Simulation summary

orthorhombic CuHg₂AlTe₄ (#31) by HSE06+D3 -> calculated min. direct gap 1.19 eV, calculated energy gap including spin-orbit interaction 0.94 eV, mass density 7.03 g/cm^3, ΔE vs. competing phases 10 meV atom⁻¹
rosiaite-type CaSb₂O₆ by HSE06 -> calculated min. direct gap 5.24 eV, mass density 5.23 g/cm^3
monoclinic Cu₂CdSiSe₂S₂ (#5) by HSE06 -> calculated min. direct gap 1.88 eV
monoclinic Cu₂CdGeTeS₃ (#8) by HSE06 -> calculated min. direct gap 1.26 eV, mass density 5.04 g/cm^3, ΔE vs. competing phases 32 meV atom⁻¹
hexagonal SrIn₂As₂ (#194) by r2SCANh -> calculated min. direct gap 0.43 eV, calculated energy gap including spin-orbit interaction 0.41 eV, mass density 5.48 g/cm^3, ΔE vs. competing phases -66 meV atom⁻¹
rhombohedral InSb₃Se₆ (#160) by HSE06 -> calculated min. direct gap 0.54 eV, calculated energy gap including spin-orbit interaction 0.42 eV
Bi8In3Nb4MoO28 (P1) by HSE06 -> calculated min. direct gap 1.53 eV
hexagonal Zn₂Ti₃O₈ (#186) by r2SCANh -> calculated min. direct gap 3.77 eV, mass density 4.75 g/cm^3, ΔE vs. competing phases 43 meV atom⁻¹ [measured: ZnTi1.5O4 (alloy, spinel, Fd-3m): density = 4.52 g/cm³ (X-ray density)]
monoclinic Hg₂Ge₂AsP₃ (#5) by HSE06 -> calculated min. direct gap 0.50 eV, calculated energy gap including spin-orbit interaction 0.48 eV, mass density 6.43 g/cm^3, ΔE vs. competing phases 10 meV atom⁻¹
tetragonal LaBiV₂O₈ (#119) by HSE06 -> calculated min. direct gap 4.81 eV, mass density 5.43 g/cm^3, ΔE vs. competing phases 6 meV atom⁻¹
InVO₄-V by HSE06 -> calculated min. direct gap 3.05 eV
Ga3BN4 (Cm) by HSE06 -> calculated min. direct gap 3.67 eV
rhombohedral Bi₂S₃ (#166) by HSE06+D3 -> calculated min. direct gap 1.11 eV, calculated energy gap including spin-orbit interaction 0.40 eV, mass density 6.90 g/cm^3, ΔE vs. competing phases 49 meV atom⁻¹ [measured: Bi2S3 (Pnma): smallest direct gap = 1.7 eV (electrodeposited film); Bi2S3 (bismuthinite, Pnma): density = 6.78 g/cm³; Bi2S3 (phase not stated): band gap = 1.3 eV (direct, approximate)]
Y3In5O12 (Ia-3d) by HSE06 -> calculated min. direct gap 3.46 eV
Li2Tl2SnTe4 (Ibam) by r2SCAN+rVV10 -> calculated min. direct gap 0.98 eV
tetragonal InSn₂I₅ (#140) by HSE06 -> calculated min. direct gap 2.01 eV, calculated energy gap including spin-orbit interaction 1.72 eV